First-principles data

Compound & Space group & Theory & Remark & Enthalpy of mixing ΔH_mix from the Cmm2 end members In2Ga2P3Sb and In2Ga2As3Sb [meV/atom] \\
\hline
In2Ga2As2PSb & Cmm2, No. 35 & rVV10 & doubtful: it includes the strain energy of another functional's geometry & 3.544 \\